Computed values

(110) Tm3Cu4Si4 surface (Immm)
functional: r2SCAN
non-dissociative NH3 adsorption energy with the r2SCAN functional: -1.21 eV